First-principles data

r²SCAN+D3(BJ) predicts that C₁₂H₁₂S₄ (space group P2₁/c) (external pressure of 4 GPa) has a mh* (harmonic average over directions) of 0.621 m₀.
MS2 gives SnAlAgTe₄ (space group I4̄) a mh* (harmonic average over directions) of 0.259 m₀.
rMS-RPBEl predicts that cadmium pyroniobate (space group C2/m) (remark: doubtful) has a mh* (harmonic average over directions) of 1.826 m₀.
DFT-PBEsol predicts that ordered Ba₀.₅Sr₀.₅TiSn₂O₆ (space group I4mm) has a mh* (harmonic average over directions) of 0.864 m₀.